Computed values

AgV₃S₆ (P31m, trigonal)
functional: GGA-PBEsol
formation energy per atom: -0.8 eV atom⁻¹

Bi₂OSe₂ (P2₁/c, monoclinic)
functional: r2SCAN+rVV10
density: 8.36 g cm⁻³
energy above the convex hull of competing phases: 72 meV/atom
cohesive energy: 3.37 eV atom⁻¹

NaBO₂ (Pna2₁, orthorhombic)
functional: r²SCAN
calculated lowest direct bandgap: 6.81 eV

Cr₂O(PO₄) (C2/c, monoclinic)
functional: r2SCAN+U
mean atomic volume: 11 Å³ per atom

LiH₂PO₄ (Fdd2, orthorhombic)
functional: HSE
calculated energy gap: 7.9 eV

NaCr₂F₆ (Cccm, orthorhombic)
functional: r2SCAN+U
remark: the magnetic order is undecided
magnetic moment per atom: 0.3 μB per atom

MgCd₂S₃ (P3̄m1, trigonal)
functional: r2SCAN+rVV10
energy above the convex hull of competing phases: 40 meV/atom

RbAg₂F₇ (C2/c, monoclinic), spin-paired calculation
functional: r²SCAN
formation energy per atom: -1.6 eV atom⁻¹

Pb₂GaO₃Br (P3, trigonal)
functional: r2SCAN+rVV10
density: 6.57 g cm⁻³
energy above the convex hull of competing phases: 121 meV/atom
cohesive energy: 4.21 eV atom⁻¹

KInSn2 (Cmcm)
functional: r²SCAN
formation energy per atom: -0.2 eV atom⁻¹

SrPbLuTaO6 (R3)
functional: DD-r2SCANH with spin-orbit coupling
calculated energy gap: 4.6 eV

ilmenite-type ZnGeO3 (R-3)
functional: r²SCAN
bulk modulus: 195 GPa